With r²SCAN, we obtain for Li2ThAs2 in P-3m1 an electronic permittivity of 9.72, a lowest optical vibration at Γ of 121 cm⁻¹ and a highest vibration at Γ, with the longitudinal shift of 385 cm⁻¹.
Calculations on Zn$_{2}$SiAs$_{3}$ in No. 44 with r²SCAN yield a spin polarisation of the current, negative for the minority spin of 0.00 %, a lowest plasma frequency of any direction of 0.91 eV, a highest plasma frequency of any direction of 5.59 eV, a resistivity times mean free path of 32.1 10⁻¹⁶ Ω m², a resistivity times mean free path, along the best axis of 11.9 10⁻¹⁶ Ω m² and a resistivity times mean free path, along the worst axis of 269.1 10⁻¹⁶ Ω m².
Calculations on CaPb4Se5 in I4/m (temperature: 300) with r2SCAN+rVV10 yield a lattice thermal conductivity along c at 300 K by the Boltzmann equation in r2SCAN of 1.60 W/(m K).
With r²SCAN, we obtain for Y$_{2}$Ge$_{3}$ in No. 71 a formation energy of -0.8 eV/atom.
With r2SCANh, we obtain for CeBi6O12 in P1 a formation energy of -1.5 eV/atom.
Calculations on Ca3N in R-3c with r²SCAN yield a shear modulus of 13 GPa and a Young's modulus of 33 GPa.
With r2SCAN+rVV10, we obtain for ZnBe$_{3}$Se$_{4}$ in No. 121 a bulk modulus of 78 GPa.
With GGA-PBEsol, we obtain for BaSrZnMoO$_{6}$ in No. 216 a bulk modulus of 145 GPa.
With HSE, we obtain for Cs$_{2}$In$_{2}$O$_{3}$ in No. 30 a computed band gap of 2.4 eV.
Calculations on Mg$_{2}$W$_{3}$O$_{8}$ in No. 160 with r2SCAN+U yield a shear modulus of 74.2 GPa and a Young's modulus of 192 GPa.
Calculations on KCaBi in No. 61 (temperature: 300) with Boltzmann equation in PET-MAD, on a structure that the potential relaxed and DFT didn't yield a mean lattice thermal conductivity at 300 K by the Boltzmann equation in a learned potential of 1.10 W/(m K), a lattice thermal conductivity in its best direction at 300 K by the Boltzmann equation in a learned potential of 1.17 W/(m K), a lattice thermal conductivity in its worst direction at 300 K by the Boltzmann equation in a learned potential of 1.04 W/(m K), a ratio of the best direction's lattice thermal conductivity to the worst's at 300 K by the Boltzmann equation in a learned potential of 1.12, a mean lattice thermal conductivity with one isotope of each element at 300 K by the Boltzmann equation in a learned potential of 1.11 W/(m K) and a mean width of the phonons, as a share of their frequency, at 300 K by the Boltzmann equation in a learned potential of 3.60 %.
Calculations on Hg3MoO6 in R-3 with r²SCAN yield a magnetic moment of 0.0 μB/atom.